Simulation summary

When perovskite BaTiO3 with 1 Si for Ti in 8 formula units (stress-free, space group Cm, pseudocubic axes a ≤ b ≤ c) is calculated with PBEsol on r2SCAN+rVV10 geometries (remark: not checked against measurements; functionals give different forms of the perovskite cell), the mean Born effective charge of Si along a is 4.41 e, the mean Born effective charge of Si along b is 4.13 e and the mean Born effective charge of O along b is -2.71 e.